Calculated properties

| Formula | Symmetry | Case | Functional | Result |
|---|---|---|---|---|
| β-NbNO | - | biaxially strained by +0.5% in the (010) plane | DFT (r2SCAN) | distance from N to its farthest first-shell neighbor 2.214 angstrom; ε⊥ (normal to the (010) plane) -0.326 % |
| NbPd4 | I4/m | -1.5% biaxial strain in the (001) plane | hybrid DFT (HSE06) | atomic volume 15.0 Å3/atom |